When SrIr2PdGa4 (R-3m) is calculated with r2SCAN meta-GGA, the electric field gradient Vzz at Ir is 1.76 ×10²¹ V/m² and the quadrupole asymmetry parameter for iridium is 0.00. When a missing Zn atom (VZn) in MgZnO2 (P3m1) is calculated with HSE06 hybrid DFT, the ε(0/+2) − Ev is 0.56 eV. When SrCaSn (Pnma) is calculated with r2SCAN meta-GGA, the m* (hole polaron) is 0.53 m_e. We ran r2SCAN+rVV10 shifted to the HSE06 gap on 1T-Sc2CCl2 (P-3m1) and found that its linear absorption coefficient (direct transitions, 589 nm) is 18 per μm. We ran r2SCAN meta-GGA on TiNbMnFe (F-43m) and found that its energy above the ground-state hull is 54 meV atom⁻¹. We ran r2SCAN + spin-orbit coupling on Cr4ZnGeC2 (P-6m2) and found that its orbital contribution to the Ge magnetic moment with spins oriented along the c axis is 0.004 μB and its germanium orbital moment m_orb for S ∥ a is 0.000 μB. When Ta3Fe2 (P4/mmm) is calculated with r2SCAN + spin-orbit coupling, the magnetocrystalline anisotropy K is -0.014 MJ/m³ and the E_MAE is -0.0033 meV per magnetic atom. We ran r2SCAN + spin-orbit coupling on Na2CrH2F8 (C2/m) and found that its m_orb(Cr) for M ∥ [304] is -0.041 μB. We ran HSE06 + spin-orbit coupling on electrons in rhombohedral BaCeO3 (remark: The electrons are so heavy that they may hop rather than move in bands, which the calculation assumes) and found that its Seebeck coefficient α for a doping density of 1e+18/cm³ at 900 K is -888 μV/K, its Seebeck coefficient α for a doping density of 1e+19/cm³ at 900 K is -689 μV/K, its Seebeck coefficient α for a doping density of 1e+20/cm³ at 900 K is -491 μV/K and its Seebeck coefficient α for a doping density of 1e+21/cm³ at 900 K is -293 μV/K. We ran r2SCAN meta-GGA on LiInS2 (Pna21) and found that its m* (hole polaron) is 2.2 m_e. We ran HSE06 + spin-orbit coupling on electrons in Rb3Ta(O2)4 (I-42m) and found that its Seebeck coefficient α for a doping density of 1e+18/cm³ at room temperature is -585 μV/K, its Seebeck coefficient α for a doping density of 1e+19/cm³ at room temperature is -388 μV/K, its Seebeck coefficient α for a doping density of 1e+20/cm³ at room temperature is -210 μV/K and its Seebeck coefficient α for a doping density of 1e+21/cm³ at room temperature is -93 μV/K. When Ta-site W (WTa) in orthorhombic CaBi2Ta2O9 (in the growth that favours it most) is calculated with r2SCAN with HSE06 band edges, the energy of defect formation with the Fermi level at the gap centre is -0.28 eV. We ran r2SCAN meta-GGA on Sr2AuSn (P4/mmm) and found that its unsigned quadrupole coupling constant (QCC) of Au is 92.8 MHz and its highest nuclear quadrupole resonance frequency of gold is 46.4 MHz. We ran r2SCAN meta-GGA on the 193Ir Mössbauer spectrum of Zr3NiRhIrAl3 (P-6) and found that its Ir Mössbauer ΔEQ is 6.97 mm/s, its electric field gradient Vzz at Ir is 45.2 ×10²¹ V/m² and its quadrupole asymmetry parameter for iridium is 0.00. When Ti5Co3 (P63/mcm) is calculated with r2SCAN + spin-orbit coupling, the magnetocrystalline anisotropy K is 0.059 MJ/m³, the E_MAE is 0.0051 meV per magnetic atom and the spin magnetisation is 0.08 T. We ran r2SCAN meta-GGA on Cs2Au2Tl (C2/c) and found that its unsigned quadrupole coupling constant (QCC) of Au is 251 MHz and its highest nuclear quadrupole resonance frequency of gold is 129 MHz. We ran r2SCAN0 on BiMnO3 (C2/c) and found that its spin contribution to the Mn magnetic moment is 3.39 μB. Experiment gives BiMnO3 (monoclinic perovskite, C2) an ordered moment of 3.2 μB (for Mn, 20 K, neutron powder diffraction). When Cu2MnGaSe4 (I-4) is calculated with r2SCAN + spin-orbit coupling, the E_MAE is -0.15 meV per magnetic atom. We ran r2SCAN meta-GGA on the 197Au Mössbauer spectrum of Ag14AuIn (Amm2) and found that its Au Mössbauer ΔEQ is -0.50 mm/s, its electric field gradient Vzz at Au is -4.67 ×10²¹ V/m² and its quadrupole asymmetry parameter for gold is 0.10. We ran r2SCAN+rVV10 with HSE06 band edges on the MgPd(100)/Bi12SiO20(100) interface (remark: this method failed a lab check: a barrier's change between two metals on one substrate) and found that its Schottky barrier Φn is 0.42 eV. When a missing O atom (Va_O) in V2O5 (Cc) (site 4a at 0.52 0.16 0.02) is calculated with DD-RSH-CAM (remark: further charges may be stable), the ε(+1/+2) − Ev is 1.48 eV. When the 197Au Mössbauer spectrum of Ca5Au2Bi (I4/mcm) is calculated with r2SCAN meta-GGA, the Au Mössbauer ΔEQ is -1.10 mm/s, the electric field gradient Vzz at Au is -10.4 ×10²¹ V/m² and the quadrupole asymmetry parameter for gold is 0.13. We ran r2SCAN meta-GGA on the 193Ir Mössbauer spectrum of ZrIr2Zn (P4/mmm) and found that its Ir Mössbauer ΔEQ is 3.52 mm/s, its electric field gradient Vzz at Ir is 22.7 ×10²¹ V/m² and its quadrupole asymmetry parameter for iridium is 0.18. When interstitial Ru in tetragonal PbTiO3 (P4mm) (in the growth that favours it most) is calculated with r2SCAN with HSE06 band edges (remark: further charges may be stable), the formation energy at the VBM for charge state +4 is -1.63 eV, the formation energy at the VBM for charge state +3 is -0.87 eV and the formation energy at the VBM for charge state +2 is 0.15 eV. We ran r2SCAN+rVV10 on GeTeSe (P1) and found that its Ge RMS displacement per axis at 298 K is 0.125 Å, its Te RMS displacement per axis at 298 K is 0.137 Å and its Se RMS displacement per axis at 298 K is 0.146 Å. We ran r2SCAN meta-GGA on La2CoAgGa (P21/m) and found that its spin-wave stiffness is 614 meV Å² and its magnetic exchange stiffness (Aex) is 1.6 pJ/m. When Zn-site Mn (MnZn) in CdZnSe2 (Pmn21) (in the growth that favours it most) is calculated with r2SCAN+rVV10 with HSE06 band edges (remark: further charges may be stable), the formation energy at the VBM for charge state +2 is 0.74 eV, the formation energy at the VBM for charge state +1 is 0.28 eV and the formation energy at the VBM for charge state 0 is 0.04 eV. When the 193Ir Mössbauer spectrum of CrNi14Ir (Amm2) is calculated with r2SCAN meta-GGA, the Ir Mössbauer ΔEQ is 1.68 mm/s, the electric field gradient Vzz at Ir is 10.8 ×10²¹ V/m² and the quadrupole asymmetry parameter for iridium is 0.18. When As-site O (OAs) in LaAs2 (Cc) (site 4a at 0.2 0.38 0.1) is calculated with DD-RSH-CAM, the ε(-1/+1) − Ev is 0.63 eV and the Ec − ε(-1/+1) is 0.24 eV. We ran r2SCAN meta-GGA on Ca2LaNi3Pt6 (R-3m) and found that its electric field gradient Vzz at Pt is -26.3 ×10²¹ V/m² and its quadrupole asymmetry parameter for platinum is 0.24. We ran HSE06 + spin-orbit coupling on SrInAlTe4 (P4/nbm) and found that its intrinsic conductivity normalised by the relaxation time τ at 600 K is 2.7e-05 ×10¹⁸ per Ω m s. We ran r2SCAN+rVV10 with HSE06 band edges on Pcca BiGaO3(100) on Fd-3m C(100) (remark: this method missed its lab check) and found that its ΔEv (film relative to the substrate) is -0.89 eV and its ΔEc (film relative to the substrate) is -3.33 eV.